Calculated properties

PBEsol on HSE06 geometries predicts that the Zr_{Y}-H_{i} complex in cubic Y2O3 in Ia-3 (charge -1, spin 1/2, on the Y site with 6 O at a mean 2.28 Å, about C1 symmetry, nucleus: Y with 6 O at 2.25 to 2.36 Å, 3.78 Å from the atom with the most spin) (remark: hardly checked against measurements for such a metal; the isotropic part lacks core polarization) has an isotropic ⁸⁹Y hyperfine coupling a of -6.05 MHz and an axial ⁸⁹Y hyperfine coupling b (A∥ = a + 2b) of -1.43 MHz.